Calculated properties

When an O atom (bonded to 3 In and 1 Ga at 1.87 to 2.32 Å) in amorphous InGaZnO4 (cooled at 270 K/ps) (defect-free, quenched sample 8) is calculated with r2SCAN with semicore states (remark: such values missed their lab check; a learned potential made the glass), the quadrupole coupling C_Q of ¹⁷O is -2.73 MHz.